Relaxed structures from a DFT study of Ag on Ta's site at the 1/2⟨111⟩ 71° mixed dislocation in Ta (Im-3m)

They can include metastable forms and reference structures, such as a clean host or a free molecule. Learned potentials proposed many of the starting structures, and made any amorphous part.

The defect in the dipole's cell (AgTa413), relaxed in PBEsol with the first 225 atoms held:
414
Lattice="30.8487 0 -0.4737 1.2608 27.9065 0.4453 0 0 8.5265" pbc="T T T"
Ta 18.21 3.347 -0.18
Ta 26.488 3.178 -0.105
Ta 22.396 5.496 -0.124
Ta 30.56 5.538 -0.113
Ta 26.447 7.771 -0.126
Ta 18.468 7.927 -0.065
Ta 14.782 10.532 0.032
Ta 14.874 15.332 0.028
Ta 7.152 10.682 0.148
Ta 10.999 13.112 0.087
Ta 3.541 8.005 0.234
Ta 10.897 8.396 0.165
Ta 4.018 3.467 0.433
Ta 8.194 5.916 0.442
Ta 8.321 1.388 0.553
Ta 16.731 1.161 0.71
Ta 12.544 3.618 0.685
Ta 20.988 3.244 0.791
Ta 25.112 5.465 0.83
Ta 16.938 5.655 0.817
Ta 29.119 7.811 0.797
Ta 29.246 3.231 0.864
Ta 21.11 7.844 0.857
Ta 17.312 10.373 0.935
Ta 13.34 8.198 1.018
Ta 13.573 13.009 0.996
Ta 13.613 17.757 0.997
Ta 9.647 20.142 1.04
Ta 13.698 22.417 1.038
Ta 9.606 24.735 1.019
Ta 5.402 26.893 0.951
Ta 6.077 8.172 1.098
Ta 9.707 10.812 1.052
Ta 9.69 15.467 1.05
Ta 13.751 26.983 1.077
Ta 2.459 5.63 1.303
Ta 2.677 1.157 1.415
Ta 6.875 3.611 1.431
Ta 11.108 1.388 1.567
Ta 19.551 1.027 1.691
Ta 15.388 3.482 1.689
Ta 11.217 5.923 1.664
Ta 23.741 3.183 1.763
Ta 27.831 5.48 1.782
Ta 19.676 5.563 1.765
Ta 23.771 7.785 1.788
Ta 19.88 10.25 1.843
Ta 15.867 8.04 1.885
Ta 8.526 8.387 1.937
Ta 16.119 12.861 1.906
Ta 16.213 17.662 1.913
Ta 8.203 26.988 1.936
Ta 12.26 10.707 1.957
Ta 8.401 13.1 2.016
Ta 12.291 15.434 1.957
Ta 8.356 17.796 2.011
Ta 12.322 20.127 1.968
Ta 16.417 22.349 1.992
Ta 8.263 22.433 1.974
Ta 12.353 24.729 1.994
Ta 4.626 10.489 2.079
Ta 16.543 26.885 2.065
Ta 0.925 7.888 2.187
Ta 1.184 3.33 2.306
Ta 5.258 5.752 2.266
Ta 5.515 1.293 2.397
Ta 9.711 3.66 2.478
Ta 13.907 1.295 2.568
Ta 26.488 3.178 2.737
Ta 18.21 3.347 2.662
Ta 22.396 5.496 2.718
Ta 30.56 5.538 2.73
Ta 14.147 5.773 2.69
Ta 26.447 7.771 2.716
Ta 18.468 7.927 2.778
Ta 14.782 10.532 2.874
Ta 10.998 13.112 2.929
Ta 14.874 15.332 2.871
Ta 10.988 17.809 2.925
Ta 14.983 20.069 2.899
Ta 10.982 22.448 2.926
Ta 6.848 24.683 2.892
Ta 10.978 27.022 2.926
Ta 10.897 8.396 3.007
Ta 7.152 10.682 2.99
Ta 15.106 24.668 2.965
Ta 3.541 8.005 3.076
Ta 4.018 3.467 3.275
Ta 8.194 5.916 3.284
Ta 8.321 1.388 3.396
Ta 12.544 3.618 3.527
Ta 16.731 1.161 3.552
Ta 20.988 3.244 3.633
Ta 29.119 7.81 3.639
Ta 29.246 3.231 3.706
Ta 25.112 5.465 3.672
Ta 16.938 5.655 3.659
Ta 21.11 7.844 3.699
Ta 17.312 10.373 3.777
Ta 13.573 13.009 3.838
Ta 13.613 17.757 3.839
Ta 5.402 26.893 3.793
Ta 6.078 8.172 3.94
Ta 13.341 8.199 3.86
Ta 9.707 10.812 3.894
Ta 9.69 15.466 3.893
Ta 9.647 20.142 3.882
Ta 13.698 22.417 3.88
Ta 9.606 24.735 3.861
Ta 13.751 26.983 3.919
Ta 2.459 5.63 4.145
Ta 2.677 1.157 4.257
Ta 6.875 3.611 4.273
Ta 11.108 1.388 4.409
Ta 19.551 1.027 4.533
Ta 15.388 3.482 4.531
Ta 11.216 5.923 4.506
Ta 23.74 3.183 4.605
Ta 27.831 5.48 4.624
Ta 19.676 5.563 4.607
Ta 23.771 7.785 4.63
Ta 15.867 8.04 4.727
Ta 19.88 10.25 4.685
Ta 16.119 12.861 4.748
Ta 8.527 8.387 4.779
Ta 12.26 10.707 4.799
Ta 12.291 15.434 4.799
Ta 16.213 17.662 4.755
Ta 12.322 20.127 4.81
Ta 16.417 22.349 4.834
Ta 8.263 22.433 4.816
Ta 12.353 24.729 4.836
Ta 8.203 26.988 4.778
Ta 4.626 10.489 4.921
Ta 8.401 13.1 4.858
Ta 8.356 17.796 4.853
Ta 16.543 26.885 4.907
Ta 0.925 7.888 5.029
Ta 1.184 3.33 5.148
Ta 5.258 5.752 5.108
Ta 5.515 1.293 5.239
Ta 9.711 3.66 5.32
Ta 13.907 1.295 5.41
Ta 18.21 3.347 5.504
Ta 14.147 5.773 5.532
Ta 26.488 3.178 5.58
Ta 22.396 5.496 5.561
Ta 30.56 5.538 5.572
Ta 26.447 7.771 5.558
Ta 18.468 7.927 5.62
Ta 14.782 10.532 5.716
Ta 14.874 15.332 5.713
Ta 14.984 20.069 5.741
Ta 6.848 24.683 5.734
Ta 10.897 8.396 5.849
Ta 7.152 10.682 5.833
Ta 10.999 13.113 5.771
Ta 10.988 17.809 5.767
Ta 10.982 22.448 5.768
Ta 15.106 24.668 5.807
Ta 10.978 27.022 5.768
Ta 3.541 8.005 5.918
Ta 4.018 3.467 6.117
Ta 8.194 5.916 6.127
Ta 8.321 1.388 6.238
Ta 16.731 1.161 6.394
Ta 12.544 3.618 6.369
Ta 20.988 3.244 6.476
Ta 29.246 3.231 6.548
Ta 25.112 5.465 6.514
Ta 16.938 5.655 6.501
Ta 21.11 7.843 6.541
Ta 29.119 7.811 6.482
Ta 17.312 10.373 6.619
Ta 5.402 26.893 6.635
Ta 13.341 8.198 6.702
Ta 9.707 10.812 6.736
Ta 13.573 13.009 6.68
Ta 9.69 15.467 6.735
Ta 13.613 17.757 6.681
Ta 9.647 20.142 6.724
Ta 13.698 22.417 6.722
Ta 9.606 24.735 6.703
Ta 6.077 8.172 6.782
Ta 13.751 26.983 6.761
Ta 2.459 5.63 6.987
Ta 2.677 1.157 7.099
Ta 6.875 3.611 7.115
Ta 11.108 1.388 7.251
Ta 11.217 5.923 7.347
Ta 19.551 1.027 7.376
Ta 23.741 3.183 7.447
Ta 15.388 3.482 7.373
Ta 19.676 5.563 7.45
Ta 27.831 5.48 7.467
Ta 23.771 7.785 7.473
Ta 19.88 10.25 7.527
Ta 15.867 8.04 7.57
Ta 8.527 8.387 7.621
Ta 12.26 10.707 7.641
Ta 16.119 12.861 7.591
Ta 12.291 15.434 7.642
Ta 16.213 17.662 7.598
Ta 8.203 26.988 7.62
Ta 8.401 13.1 7.7
Ta 8.356 17.796 7.695
Ta 12.322 20.127 7.653
Ta 16.417 22.349 7.676
Ta 8.263 22.433 7.659
Ta 12.353 24.729 7.678
Ta 16.543 26.885 7.75
Ta 4.626 10.49 7.763
Ta 0.925 7.888 7.871
Ta 1.184 3.33 7.99
Ta 5.258 5.752 7.95
Ta 5.515 1.293 8.081
Ta 9.712 3.66 8.162
Ta 13.907 1.295 8.252
Ta 14.147 5.772 8.374
Ta 10.988 17.809 8.61
Ta 14.983 20.069 8.584
Ta 10.982 22.448 8.611
Ta 6.848 24.683 8.577
Ta 15.106 24.668 8.65
Ta 10.978 27.022 8.611
Ta 22.346 0.926 -0.165
Ta 30.352 10.194 -0.191
Ta 30.26 14.947 -0.2
Ta 22.48 10.156 -0.082
Ta 26.402 12.448 -0.135
Ta 22.52 14.913 -0.082
Ta 26.386 17.076 -0.117
Ta 30.689 1.017 -0.037
Ta 18.662 12.714 -0.026
Ta 7.093 15.406 0.148
Ta 19.146 22.258 0.097
Ta 3.28 12.801 0.208
Ta 23.536 24.294 0.221
Ta 19.359 26.753 0.203
Ta 27.774 26.515 0.355
Ta 27.878 21.977 0.454
Ta 25.235 19.527 0.727
Ta 25.117 0.886 0.826
Ta 25.102 10.104 0.832
Ta 29.001 12.505 0.769
Ta 25.083 14.789 0.833
Ta 28.953 17.216 0.78
Ta 21.218 12.584 0.885
Ta 17.434 15.2 0.94
Ta 21.322 17.39 0.883
Ta 17.624 19.983 0.98
Ta 5.537 22.377 1.029
Ta 1.221 24.438 0.956
Ta 5.829 12.968 1.112
Ta 5.742 17.719 1.108
Ta 21.923 22.142 1.058
Ta 17.878 24.568 1.092
Ta 2.086 10.319 1.183
Ta 1.964 15.116 1.181
Ta 1.739 19.91 1.165
Ta 22.187 26.62 1.185
Ta 26.39 24.229 1.265
Ta 30.572 26.612 1.36
Ta 30.833 22.15 1.498
Ta 27.734 10.118 1.746
Ta 27.683 14.82 1.737
Ta 31.467 17.432 1.672
Ta 27.891 0.923 1.819
Ta 23.8 12.483 1.801
Ta 19.978 15.055 1.85
Ta 23.847 17.223 1.798
Ta 27.585 19.514 1.817
Ta 20.229 19.872 1.872
Ta 4.06 24.585 1.927
Ta 0.728 12.635 2.146
Ta 4.515 15.277 2.084
Ta 4.328 20.025 2.051
Ta 24.845 21.98 2.063
Ta 20.695 24.435 2.063
Ta 24.991 26.517 2.181
Ta 29.218 24.295 2.32
Ta 30.269 14.936 2.65
Ta 22.345 0.928 2.677
Ta 30.351 10.193 2.651
Ta 26.401 12.45 2.707
Ta 26.393 17.118 2.709
Ta 22.749 19.724 2.739
Ta 30.007 19.734 2.675
Ta 30.69 1.02 2.806
Ta 22.48 10.156 2.759
Ta 18.661 12.714 2.816
Ta 22.522 14.915 2.762
Ta 18.782 17.539 2.821
Ta 2.563 26.755 2.816
Ta 2.789 22.285 2.934
Ta 19.148 22.257 2.938
Ta 7.092 15.405 2.991
Ta 6.977 20.103 2.961
Ta 19.361 26.751 3.045
Ta 3.281 12.799 3.05
Ta 3.162 17.592 3.054
Ta 23.546 24.291 3.062
Ta 27.774 26.521 3.199
Ta 27.886 21.99 3.298
Ta 28.998 12.506 3.611
Ta 28.939 17.226 3.609
Ta 25.204 19.531 3.581
Ta 25.117 0.888 3.669
Ta 25.104 10.104 3.675
Ta 21.218 12.583 3.729
Ta 25.092 14.804 3.666
Ta 21.316 17.384 3.724
Ta 17.434 15.199 3.782
Ta 17.626 19.983 3.821
Ta 1.22 24.438 3.796
Ta 21.928 22.15 3.898
Ta 5.536 22.378 3.873
Ta 17.879 24.567 3.934
Ta 2.087 10.317 4.025
Ta 5.829 12.968 3.954
Ta 1.965 15.119 4.022
Ta 5.743 17.719 3.951
Ta 1.715 19.907 4.003
Ta 22.19 26.617 4.027
Ta 26.382 24.244 4.107
Ta 30.575 26.613 4.204
Ta 30.827 22.144 4.344
Ta 31.462 17.427 4.523
Ta 27.735 10.119 4.587
Ta 23.8 12.485 4.642
Ta 27.695 14.819 4.586
Ta 23.84 17.227 4.645
Ta 27.891 0.922 4.662
Ta 19.979 15.055 4.692
Ta 27.564 19.51 4.651
Ta 20.23 19.872 4.721
Ta 4.056 24.584 4.769
Ta 4.515 15.277 4.926
Ta 4.318 20.026 4.891
Ta 24.852 21.994 4.919
Ta 20.693 24.439 4.905
Ta 0.729 12.636 4.987
Ta 24.991 26.521 5.024
Ta 29.208 24.291 5.16
Ta 22.345 0.929 5.52
Ta 30.353 10.193 5.493
Ta 26.399 12.45 5.549
Ta 30.272 14.925 5.481
Ta 30.011 19.738 5.538
Ta 30.689 1.018 5.648
Ta 22.481 10.159 5.601
Ta 22.524 14.914 5.604
Ta 26.37 17.107 5.552
Ta 22.754 19.727 5.584
Ta 18.661 12.714 5.658
Ta 18.784 17.54 5.665
Ta 2.563 26.756 5.658
Ta 7.092 15.407 5.832
Ta 6.974 20.103 5.803
Ta 2.789 22.283 5.773
Ta 19.148 22.257 5.78
Ta 3.281 12.799 5.894
Ta 3.157 17.596 5.893
Ta 23.539 24.299 5.902
Ta 19.359 26.754 5.887
Ta 27.771 26.52 6.043
Ta 27.894 21.982 6.143
Ta 28.951 17.193 6.434
Ta 25.211 19.562 6.439
Ta 25.117 0.887 6.512
Ta 25.105 10.105 6.517
Ta 28.999 12.505 6.453
Ta 25.096 14.812 6.517
Ta 21.22 12.586 6.57
Ta 17.433 15.199 6.624
Ta 21.317 17.388 6.569
Ta 1.22 24.438 6.638
Ta 17.622 19.982 6.663
Ta 21.915 22.15 6.739
Ta 5.536 22.377 6.713
Ta 5.829 12.969 6.796
Ta 5.74 17.719 6.792
Ta 1.701 19.907 6.847
Ta 17.878 24.568 6.776
Ta 2.086 10.317 6.867
Ta 1.968 15.115 6.866
Ta 26.383 24.227 6.94
Ta 22.186 26.621 6.869
Ta 30.57 26.607 7.046
Ta 30.825 22.145 7.184
Ta 27.735 10.118 7.43
Ta 27.688 14.808 7.426
Ta 31.458 17.431 7.364
Ta 27.891 0.921 7.504
Ta 23.8 12.485 7.482
Ta 19.978 15.056 7.533
Ta 23.856 17.237 7.484
Ag 27.622 19.423 7.487
Ta 20.226 19.876 7.562
Ta 4.057 24.584 7.611
Ta 4.328 20.028 7.73
Ta 20.692 24.438 7.747
Ta 0.728 12.637 7.834
Ta 4.516 15.277 7.768
Ta 24.789 22.02 7.755
Ta 24.992 26.516 7.865
Ta 29.198 24.273 8.006
Ta 22.777 19.727 8.426
Ta 30.074 19.737 8.378
Ta 18.786 17.54 8.507
Ta 2.562 26.753 8.5
Ta 6.979 20.103 8.646
Ta 2.8 22.29 8.616
Ta 3.166 17.591 8.734

The defect in the dipole's cell (AgTa413), relaxed in PBEsol with the first 225 atoms held:
414
Lattice="30.8487 0 -0.4737 1.2608 27.9065 0.4453 0 0 8.5265" pbc="T T T"
Ta 30.353 10.195 -0.191
Ta 22.396 5.496 -0.124
Ta 30.56 5.538 -0.113
Ta 26.447 7.771 -0.126
Ta 18.468 7.927 -0.065
Ta 22.48 10.155 -0.084
Ta 14.782 10.532 0.032
Ta 14.874 15.332 0.028
Ta 7.152 10.682 0.148
Ta 10.999 13.112 0.087
Ta 7.092 15.407 0.147
Ta 3.541 8.005 0.234
Ta 10.897 8.396 0.165
Ta 3.28 12.8 0.208
Ta 4.018 3.467 0.433
Ta 8.194 5.916 0.442
Ta 8.321 1.388 0.553
Ta 12.544 3.618 0.685
Ta 25.112 5.465 0.83
Ta 16.938 5.655 0.817
Ta 29.119 7.811 0.797
Ta 25.105 10.104 0.831
Ta 21.11 7.844 0.857
Ta 17.312 10.373 0.935
Ta 13.34 8.198 1.018
Ta 13.573 13.009 0.996
Ta 13.613 17.757 0.997
Ta 9.647 20.142 1.04
Ta 5.534 22.376 1.026
Ta 9.606 24.735 1.019
Ta 5.402 26.893 0.951
Ta 6.077 8.172 1.098
Ta 9.707 10.812 1.052
Ta 5.829 12.969 1.112
Ta 9.69 15.467 1.05
Ta 5.74 17.719 1.105
Ta 13.751 26.983 1.077
Ta 2.086 10.318 1.183
Ta 2.459 5.63 1.303
Ta 2.677 1.157 1.415
Ta 6.875 3.611 1.431
Ta 11.108 1.388 1.567
Ta 15.388 3.482 1.689
Ta 11.217 5.923 1.664
Ta 27.736 10.117 1.745
Ta 27.831 5.48 1.782
Ta 19.676 5.563 1.765
Ta 23.771 7.785 1.788
Ta 19.88 10.25 1.843
Ta 15.867 8.04 1.885
Ta 8.526 8.387 1.937
Ta 16.119 12.861 1.906
Ta 8.203 26.988 1.936
Ta 12.26 10.707 1.957
Ta 8.401 13.1 2.016
Ta 12.291 15.434 1.957
Ta 8.356 17.796 2.011
Ta 12.322 20.127 1.968
Ta 8.263 22.433 1.974
Ta 12.353 24.729 1.994
Ta 4.626 10.489 2.079
Ta 0.728 12.636 2.148
Ta 4.515 15.278 2.082
Ta 0.925 7.888 2.187
Ta 1.184 3.33 2.306
Ta 5.258 5.752 2.266
Ta 5.515 1.293 2.397
Ta 9.711 3.66 2.478
Ta 13.907 1.295 2.568
Ta 22.396 5.496 2.718
Ta 30.56 5.538 2.73
Ta 14.147 5.773 2.69
Ta 26.447 7.771 2.716
Ta 30.353 10.195 2.651
Ta 18.468 7.927 2.778
Ta 22.48 10.155 2.758
Ta 14.782 10.532 2.874
Ta 10.998 13.112 2.929
Ta 14.874 15.332 2.871
Ta 10.988 17.809 2.925
Ta 10.982 22.448 2.926
Ta 6.848 24.683 2.892
Ta 10.978 27.022 2.926
Ta 10.897 8.396 3.007
Ta 7.152 10.682 2.99
Ta 7.092 15.407 2.989
Ta 6.974 20.103 2.959
Ta 3.541 8.005 3.076
Ta 3.28 12.8 3.051
Ta 4.018 3.467 3.275
Ta 8.194 5.916 3.284
Ta 8.321 1.388 3.396
Ta 12.544 3.618 3.527
Ta 29.119 7.81 3.639
Ta 25.112 5.465 3.672
Ta 16.938 5.655 3.659
Ta 21.11 7.844 3.699
Ta 25.105 10.104 3.673
Ta 17.312 10.373 3.777
Ta 13.573 13.009 3.838
Ta 13.613 17.757 3.839
Ta 5.402 26.893 3.793
Ta 6.078 8.172 3.94
Ta 13.341 8.199 3.86
Ta 9.707 10.812 3.894
Ta 9.69 15.466 3.893
Ta 5.74 17.719 3.947
Ta 9.647 20.142 3.882
Ta 5.534 22.376 3.869
Ta 9.606 24.735 3.861
Ta 13.751 26.983 3.919
Ta 2.086 10.318 4.026
Ta 5.829 12.969 3.954
Ta 2.459 5.63 4.145
Ta 2.677 1.157 4.257
Ta 6.875 3.611 4.273
Ta 11.108 1.388 4.409
Ta 15.388 3.482 4.531
Ta 11.216 5.923 4.506
Ta 27.831 5.48 4.624
Ta 19.676 5.563 4.607
Ta 23.771 7.785 4.63
Ta 27.736 10.117 4.587
Ta 15.867 8.04 4.727
Ta 19.88 10.25 4.685
Ta 16.119 12.861 4.748
Ta 8.527 8.387 4.779
Ta 12.26 10.707 4.799
Ta 12.291 15.434 4.799
Ta 12.322 20.127 4.81
Ta 8.263 22.433 4.816
Ta 12.353 24.729 4.836
Ta 8.203 26.988 4.778
Ta 4.626 10.489 4.921
Ta 8.401 13.1 4.858
Ta 4.515 15.278 4.924
Ta 8.356 17.796 4.853
Ta 0.925 7.888 5.029
Ta 0.728 12.636 4.99
Ta 1.184 3.33 5.148
Ta 5.258 5.752 5.108
Ta 5.515 1.293 5.239
Ta 9.711 3.66 5.32
Ta 13.907 1.295 5.41
Ta 14.147 5.773 5.532
Ta 30.353 10.195 5.493
Ta 22.396 5.496 5.561
Ta 30.56 5.538 5.572
Ta 26.447 7.771 5.558
Ta 18.468 7.927 5.62
Ta 22.48 10.155 5.601
Ta 14.782 10.532 5.716
Ta 14.874 15.332 5.713
Ta 6.848 24.683 5.734
Ta 10.897 8.396 5.849
Ta 7.152 10.682 5.833
Ta 10.999 13.113 5.771
Ta 7.092 15.407 5.831
Ta 10.988 17.809 5.767
Ta 6.974 20.103 5.801
Ta 10.982 22.448 5.768
Ta 10.978 27.022 5.768
Ta 3.541 8.005 5.918
Ta 3.28 12.8 5.893
Ta 4.018 3.467 6.117
Ta 8.194 5.916 6.127
Ta 8.321 1.388 6.238
Ta 12.544 3.618 6.369
Ta 25.112 5.465 6.514
Ta 16.938 5.655 6.501
Ta 21.11 7.843 6.541
Ta 29.119 7.811 6.482
Ta 25.105 10.104 6.515
Ta 17.312 10.373 6.619
Ta 5.402 26.893 6.635
Ta 13.341 8.198 6.702
Ta 9.707 10.812 6.736
Ta 13.573 13.009 6.68
Ta 9.69 15.467 6.735
Ta 13.613 17.757 6.681
Ta 9.647 20.142 6.724
Ta 5.534 22.376 6.711
Ta 9.606 24.735 6.703
Ta 6.077 8.172 6.782
Ta 5.829 12.969 6.796
Ta 5.74 17.719 6.789
Ta 13.751 26.983 6.761
Ta 2.086 10.318 6.868
Ta 2.459 5.63 6.987
Ta 2.677 1.157 7.099
Ta 6.875 3.611 7.115
Ta 11.108 1.388 7.251
Ta 11.217 5.923 7.347
Ta 15.388 3.482 7.373
Ta 19.676 5.563 7.45
Ta 27.736 10.117 7.43
Ta 27.831 5.48 7.467
Ta 23.771 7.785 7.473
Ta 19.88 10.25 7.527
Ta 15.867 8.04 7.57
Ta 8.527 8.387 7.621
Ta 12.26 10.707 7.641
Ta 16.119 12.861 7.591
Ta 12.291 15.434 7.642
Ta 8.203 26.988 7.62
Ta 8.401 13.1 7.7
Ta 8.356 17.796 7.695
Ta 12.322 20.127 7.653
Ta 8.263 22.433 7.659
Ta 12.353 24.729 7.678
Ta 4.626 10.49 7.763
Ta 0.728 12.636 7.832
Ta 4.515 15.278 7.767
Ta 0.925 7.888 7.871
Ta 1.184 3.33 7.99
Ta 5.258 5.752 7.95
Ta 5.515 1.293 8.081
Ta 9.712 3.66 8.162
Ta 13.907 1.295 8.252
Ta 14.147 5.772 8.374
Ta 10.988 17.809 8.61
Ta 6.974 20.103 8.643
Ta 10.982 22.448 8.611
Ta 6.848 24.683 8.577
Ta 10.978 27.022 8.611
Ta 22.344 0.935 -0.159
Ta 18.208 3.348 -0.177
Ta 30.26 14.946 -0.198
Ta 26.487 3.177 -0.105
Ta 26.402 12.451 -0.137
Ta 22.522 14.904 -0.087
Ta 30.692 1.021 -0.037
Ta 18.66 12.71 -0.027
Ta 19.162 22.252 0.097
Ta 19.363 26.748 0.207
Ta 23.523 24.348 0.275
Ta 27.768 26.515 0.357
Ta 27.98 21.998 0.493
Ta 16.73 1.161 0.713
Ta 25.115 0.889 0.832
Ta 20.987 3.245 0.793
Ta 29 12.508 0.768
Ta 25.096 14.808 0.828
Ta 28.938 17.233 0.764
Ta 25.175 19.538 0.782
Ta 29.244 3.229 0.863
Ta 21.219 12.578 0.885
Ta 17.431 15.196 0.939
Ta 21.303 17.371 0.878
Ta 17.624 19.985 0.975
Ta 13.698 22.417 1.038
Ta 1.233 24.45 0.955
Ta 1.699 19.907 1.146
Ta 21.94 22.138 1.085
Ta 17.889 24.562 1.098
Ta 1.962 15.115 1.179
Ta 22.177 26.629 1.204
Ta 26.4 24.26 1.295
Ta 30.58 26.62 1.36
Ta 30.855 22.158 1.494
Ta 19.552 1.029 1.698
Ta 27.69 14.818 1.742
Ta 31.463 17.426 1.677
Ta 27.892 0.925 1.821
Ta 23.741 3.182 1.765
Ta 23.803 12.48 1.797
Ta 19.974 15.048 1.848
Ta 23.832 17.213 1.785
Ta 27.545 19.525 1.81
Ta 16.213 17.662 1.912
Ta 20.229 19.869 1.864
Ta 4.063 24.584 1.925
Ta 4.317 20.024 2.042
Ta 16.418 22.349 1.991
Ta 20.709 24.435 2.073
Ta 16.544 26.883 2.067
Ta 24.91 22.025 2.189
Ta 24.986 26.519 2.193
Ta 29.221 24.296 2.326
Ta 30.261 14.946 2.644
Ta 22.348 0.929 2.686
Ta 26.489 3.18 2.737
Ta 18.209 3.348 2.664
Ta 26.403 12.45 2.706
Ta 26.384 17.111 2.713
Ta 22.762 19.713 2.713
Ta 30.001 19.743 2.653
Ta 30.693 1.022 2.806
Ta 18.66 12.712 2.815
Ta 22.523 14.901 2.753
Ta 18.778 17.537 2.815
Ta 2.568 26.756 2.816
Ta 14.983 20.069 2.898
Ta 2.789 22.282 2.927
Ta 19.159 22.253 2.945
Ta 3.155 17.595 3.045
Ta 15.107 24.667 2.967
Ta 23.544 24.292 3.094
Ta 19.359 26.75 3.051
Ta 27.783 26.534 3.208
Ta 27.87 21.992 3.321
Ta 16.73 1.161 3.554
Ta 20.987 3.245 3.637
Ta 29 12.508 3.61
Ta 28.937 17.231 3.611
Ta 25.193 19.538 3.616
Ta 25.113 0.888 3.674
Ta 29.247 3.231 3.708
Ta 21.22 12.576 3.726
Ta 25.097 14.805 3.672
Ta 21.309 17.368 3.717
Ta 17.43 15.197 3.781
Ta 17.624 19.982 3.817
Ta 1.23 24.444 3.795
Ta 21.962 22.122 3.916
Ta 13.698 22.417 3.88
Ta 17.893 24.56 3.942
Ta 1.961 15.115 4.021
Ta 1.697 19.908 3.989
Ta 22.18 26.626 4.038
Ta 26.381 24.238 4.13
Ta 30.582 26.619 4.203
Ta 30.838 22.161 4.329
Ta 19.551 1.024 4.539
Ta 31.46 17.428 4.518
Ta 23.741 3.182 4.607
Ta 23.804 12.48 4.64
Ta 27.689 14.819 4.586
Ta 23.837 17.193 4.627
Ta 27.888 0.926 4.661
Ta 19.973 15.041 4.688
Ta 27.554 19.524 4.68
Ta 20.215 19.864 4.706
Ta 16.212 17.661 4.754
Ta 16.419 22.349 4.833
Ta 4.063 24.584 4.767
Ta 4.317 20.024 4.883
Ta 24.826 22.02 4.935
Ta 20.715 24.417 4.924
Ta 16.546 26.882 4.909
Ta 24.992 26.512 5.045
Ta 29.219 24.306 5.174
Ta 22.346 0.926 5.527
Ta 18.211 3.345 5.507
Ta 26.403 12.449 5.549
Ta 30.26 14.945 5.487
Ta 22.727 19.65 5.542
Ta 30.009 19.748 5.497
Ta 30.692 1.023 5.647
Ta 26.488 3.18 5.58
Ta 22.52 14.899 5.598
Ta 26.376 17.122 5.558
Ta 18.661 12.711 5.657
Ta 18.775 17.531 5.656
Ta 14.982 20.068 5.741
Ta 2.569 26.757 5.658
Ta 19.154 22.248 5.783
Ta 2.788 22.282 5.768
Ta 15.107 24.666 5.809
Ta 3.155 17.595 5.886
Ta 23.548 24.313 5.929
Ta 19.365 26.746 5.894
Ta 27.783 26.539 6.041
Ta 27.958 22 6.16
Ta 16.732 1.159 6.397
Ta 28.935 17.234 6.45
Ta 25.116 0.895 6.518
Ta 20.989 3.242 6.479
Ta 29.247 3.232 6.548
Ta 29 12.508 6.453
Ta 25.095 14.805 6.513
Ta 25.151 19.572 6.462
Ta 21.22 12.577 6.569
Ta 17.43 15.197 6.622
Ta 21.302 17.358 6.57
Ta 1.232 24.446 6.638
Ta 17.62 19.982 6.66
Ta 21.953 22.109 6.742
Ta 13.698 22.416 6.722
Ta 1.703 19.906 6.834
Ta 17.89 24.561 6.782
Ta 1.962 15.115 6.863
Ta 26.405 24.274 6.95
Ta 22.19 26.605 6.889
Ta 30.585 26.621 7.045
Ta 30.843 22.161 7.177
Ta 19.55 1.027 7.378
Ta 23.741 3.182 7.449
Ta 27.688 14.821 7.427
Ta 31.463 17.428 7.361
Ta 27.891 0.924 7.508
Ta 23.803 12.479 7.482
Ta 19.971 15.043 7.531
Ta 23.831 17.214 7.472
Ta 27.548 19.51 7.498
Ta 20.218 19.864 7.55
Ta 16.21 17.661 7.596
Ta 4.062 24.584 7.609
Ta 4.319 20.024 7.725
Ta 16.42 22.349 7.678
Ta 20.719 24.416 7.762
Ta 16.544 26.883 7.751
Ag 24.906 22.06 7.853
Ta 24.988 26.507 7.881
Ta 29.222 24.301 8.009
Ta 29.997 19.749 8.338
Ta 26.376 17.122 8.397
Ta 22.731 19.697 8.396
Ta 18.774 17.535 8.5
Ta 2.571 26.759 8.501
Ta 14.983 20.07 8.583
Ta 2.789 22.283 8.609
Ta 3.155 17.595 8.729
Ta 15.108 24.667 8.651
